First-principles data

Fe2TcCl8 in C2/m by r²SCAN+U+rVV10 -> electron density of states mass 10 m_e, effective density of conduction states at 300 K 8.5e+20 per cm³, distance to the next conduction band of its spin 0.02 eV, hole mass 11 m_e, hole density of states mass 9.6 m_e, effective density of valence states at 300 K 7.4e+20 per cm³
Cs2RbNpCl6 in P21/c by r²SCAN+rVV10 -> electron density of states mass 17 m_e, effective density of conduction states at 300 K 1.8e+21 per cm³, distance to the next conduction band of its spin 0.00 eV, distance to the conduction bottom of the other spin 0.77 eV, hole density of states mass 16 m_e, effective density of valence states at 300 K 1.6e+21 per cm³
Rb2Hg(SeO3)2 in R-3m by r2SCAN -> electron density of states mass 0.60 m_e, effective density of conduction states at 300 K 1.2e+19 per cm³, distance to the next conduction band 2.32 eV, hole mass 8.7 m_e, hole density of states mass 16 m_e, effective density of valence states at 300 K 1.6e+21 per cm³
CaZnO2 in Pna21 by r2SCAN -> electron density of states mass 0.38 m_e, effective density of conduction states at 300 K 5.9e+18 per cm³, distance to the next conduction band 2.67 eV, hole mass 5.7 m_e, hole density of states mass 5.8 m_e, effective density of valence states at 300 K 3.5e+20 per cm³